According to r2SCAN, Li3AtCl2 (Imm2) has an average net Bader charge per Li atom of 0.90 e, an average net Bader charge per At atom of -0.84 e and an average net Bader charge per Cl atom of -0.93 e.
At the r2SCAN+rVV10 level, Bi5LaO9 (Cm) shows an average net Bader charge per La atom of 2.18 e, an average net Bader charge per Bi atom of 1.86 e and an average net Bader charge per O atom of -1.28 e.